DFT results

compound	case	theory	Hf-Cl distance (breaking bond) [Å]	breaking-bond Hf-Cl MBO	H-O distance (breaking bond) [Å]	breaking-bond H-O MBO	distance between the Hf and O atoms of the bond being made [Å]	Mayer bond order of the forming Hf-O bond
the transition state of the gas-phase protolysis Hf(CH3O)2Cl2 + CH3OH → Hf(CH3O)3Cl + HCl	singlet path	ωB97X-D3(BJ)	3.05	0.22	1.61	0.11	2.00	0.81